{"compound": "zirconium(I) bromide (ZrBr)", "space_group": "R3̄m", "system": "atomically thin sheet, 1-layer-thick film", "method": "r2SCAN meta-GGA", "remark": "doubtful", "near-Fermi-level density of states (DOS, window half-width ≈ 0.2 eV) [states/eV per atom]": 0.168}
{"compound": "Al₂Ru(101̄0) surface", "space_group": "P3̄m1", "system": "thickness t = 19.8 Å", "method": "r2SCAN meta-GGA", "near-Fermi-level density of states (DOS, window half-width ≈ 0.2 eV) [states/eV per atom]": 0.539}
{"compound": "FeNiB2", "space_group": "P21/m", "system": "(010) surface, 6.0 Å film", "method": "DFT-LDA", "remark": "doubtful", "near-Fermi-level density of states (DOS, window half-width ≈ 0.2 eV) [states/eV per atom]": 0.491}
{"compound": "PbAg(110) surface", "space_group": "Pm3̄m", "system": "thickness t = 12.9 Å", "method": "r2SCAN meta-GGA", "near-Fermi-level density of states (DOS, window half-width ≈ 0.2 eV) [states/eV per atom]": 0.372}
{"compound": "ordered W₀.₂₅Mo₀.₇₅", "space_group": "R3̄m", "method": "DFT (PBE)", "near-Fermi-level density of states (DOS, window half-width ≈ 0.2 eV) [states/eV per atom]": 0.586, "average Fermi velocity [10⁵ m/s]": 7.382}
{"compound": "Co₂Fe(001) surface", "space_group": "I4/mmm", "system": "thickness t = 21.3 Å", "method": "DFT (PBE)", "near-Fermi-level density of states (DOS, window half-width ≈ 0.2 eV) [states/eV per atom]": 1.010, "spin polarization P close to the Fermi level [%]": -57.83, "max. atomic spin moment m_s [Bohr magnetons]": 2.481}
{"compound": "FeCrTe₂", "space_group": "P3̄m1", "method": "DFT (PBEsol)", "near-Fermi-level density of states (DOS, window half-width ≈ 0.2 eV) [states/eV per atom]": 0.477, "average Fermi velocity [10⁵ m/s]": 3.809, "spin polarization P close to the Fermi level [%]": 69.58, "max. atomic spin moment m_s [Bohr magnetons]": 2.812}
{"compound": "Pd₂CaAs₂(100) surface", "space_group": "I4/mmm", "system": "thickness t = 6.4 Å", "method": "r2SCAN+rVV10", "remark": "doubtful", "near-Fermi-level density of states (DOS, window half-width ≈ 0.2 eV) [states/eV per atom]": 0.384}
{"compound": "HfTa2C3", "space_group": "P-3m1", "system": "(10-10) surface, 11.0 Å film", "method": "DFT (PBEsol)", "near-Fermi-level density of states (DOS, window half-width ≈ 0.2 eV) [states/eV per atom]": 0.288}
{"compound": "CrTiCN(112̄0) surface", "space_group": "R3m", "system": "thickness t = 8.9 Å", "method": "DFT (PBEsol)", "remark": "not the ground state", "near-Fermi-level density of states (DOS, window half-width ≈ 0.2 eV) [states/eV per atom]": 0.560, "spin polarization P close to the Fermi level [%]": 32.43, "max. atomic spin moment m_s [Bohr magnetons]": 1.283}
{"compound": "marcasite iron ditelluride", "method": "DFT (PBEsol)", "near-Fermi-level density of states (DOS, window half-width ≈ 0.2 eV) [states/eV per atom]": 0.113}
{"compound": "IrCuAl4", "space_group": "I422", "method": "DFT (PBEsol)", "remark": "doubtful", "near-Fermi-level density of states (DOS, window half-width ≈ 0.2 eV) [states/eV per atom]": 0.358}
{"compound": "nickel trialuminide (NiAl₃)", "space_group": "R3̄m", "system": "(112̄0) slab, thickness t = 5.7 Å", "method": "DFT (PBE)", "near-Fermi-level density of states (DOS, window half-width ≈ 0.2 eV) [states/eV per atom]": 0.542}
{"compound": "In", "space_group": "I4/mmm", "system": "(001) surface, 4.6 Å film", "method": "PW91", "remark": "doubtful", "near-Fermi-level density of states (DOS, window half-width ≈ 0.2 eV) [states/eV per atom]": 0.819}
{"compound": "WNbS₄", "space_group": "Cm", "system": "atomically thin sheet, 2-layer-thick film", "method": "rev-vdW-DF2", "near-Fermi-level density of states (DOS, window half-width ≈ 0.2 eV) [states/eV per atom]": 0.464}
{"compound": "V₃B₂", "space_group": "P4/mbm", "method": "optB86b-vdW", "near-Fermi-level density of states (DOS, window half-width ≈ 0.2 eV) [states/eV per atom]": 0.361}
{"compound": "Ta₃Hf₂(100) surface", "space_group": "C2/m", "system": "thickness t = 13.8 Å", "method": "DFT (PBEsol)", "near-Fermi-level density of states (DOS, window half-width ≈ 0.2 eV) [states/eV per atom]": 1.179}
{"compound": "fcc copper", "method": "DFT-LDA", "near-Fermi-level density of states (DOS, window half-width ≈ 0.2 eV) [states/eV per atom]": 0.286, "average Fermi velocity [10⁵ m/s]": 11.22}
{"compound": "In2SbBi", "space_group": "P21/m", "system": "(010) surface, 9.7 Å film", "method": "DFT-LDA", "remark": "doubtful", "near-Fermi-level density of states (DOS, window half-width ≈ 0.2 eV) [states/eV per atom]": 0.355}
{"compound": "Co₃Fe", "space_group": "Pmmm", "method": "LDA (VWN)", "near-Fermi-level density of states (DOS, window half-width ≈ 0.2 eV) [states/eV per atom]": 1.165, "spin polarization P close to the Fermi level [%]": -37.88, "max. atomic spin moment m_s [Bohr magnetons]": 2.393}
{"compound": "Pt3Se4Te2", "space_group": "P3m1", "method": "PBE+D3(BJ)", "near-Fermi-level density of states (DOS, window half-width ≈ 0.2 eV) [states/eV per atom]": 0.320}
{"compound": "rhenium monosilicide (ReSi)", "space_group": "P2₁3", "system": "(001) slab, thickness t = 4.8 Å", "method": "DFT (PBEsol)", "near-Fermi-level density of states (DOS, window half-width ≈ 0.2 eV) [states/eV per atom]": 0.685}
{"compound": "platinum (Pt)", "space_group": "Fm3̄m", "system": "(110) slab, thickness t = 4.2 Å", "method": "DFT (PBEsol)", "near-Fermi-level density of states (DOS, window half-width ≈ 0.2 eV) [states/eV per atom]": 2.546}
{"compound": "half-Heusler PtMgSb", "space_group": "F4̄3m", "method": "DFT (PBEsol)", "near-Fermi-level density of states (DOS, window half-width ≈ 0.2 eV) [states/eV per atom]": 0.424, "average Fermi velocity [10⁵ m/s]": 7.873}
{"compound": "B1 hafnium mononitride(001) surface", "system": "thickness t = 9.1 Å", "method": "PW91", "near-Fermi-level density of states (DOS, window half-width ≈ 0.2 eV) [states/eV per atom]": 0.457}
{"compound": "InAlAsSb", "space_group": "R3m", "method": "DFT (PBEsol)", "remark": "doubtful", "near-Fermi-level density of states (DOS, window half-width ≈ 0.2 eV) [states/eV per atom]": 0.035}
{"compound": "ordered Zr₀.₅Ti₀.₅N(110) surface", "space_group": "P4/mmm", "system": "thickness t = 4.4 Å", "method": "DFT-LDA", "near-Fermi-level density of states (DOS, window half-width ≈ 0.2 eV) [states/eV per atom]": 0.522}
{"compound": "HfTiSe2Te2", "space_group": "Pm", "system": "sheet, 1 layer", "method": "rev-vdW-DF2", "near-Fermi-level density of states (DOS, window half-width ≈ 0.2 eV) [states/eV per atom]": 0.333}
{"compound": "HfTi2N3", "space_group": "P-3m1", "system": "(10-10) surface, 5.3 Å film", "method": "r2SCAN+SOC", "near-Fermi-level density of states (DOS, window half-width ≈ 0.2 eV) [states/eV per atom]": 0.398}
{"compound": "AuCu3Sn4", "space_group": "P-3m1", "method": "PBE+D3(BJ)", "near-Fermi-level density of states (DOS, window half-width ≈ 0.2 eV) [states/eV per atom]": 0.319}
{"compound": "ordered W₀.₅Mo₀.₅Si₂(110) surface", "space_group": "P4/mmm", "system": "thickness t = 9.0 Å", "method": "optB88-vdW", "near-Fermi-level density of states (DOS, window half-width ≈ 0.2 eV) [states/eV per atom]": 0.446}
{"compound": "MnP-type nickel monosilicide", "space_group": "Pnma", "method": "RPBE", "near-Fermi-level density of states (DOS, window half-width ≈ 0.2 eV) [states/eV per atom]": 0.262}